Calculated properties

SiGeN2O (space group Cm), 1 + 1 superlattice
functional: DFT (LDA)
mean separation ⟨d⟩ between silicon and its 4 closest neighbors: 1.703 Å
mean separation ⟨d⟩ between germanium and its 4 closest neighbors: 1.811 Å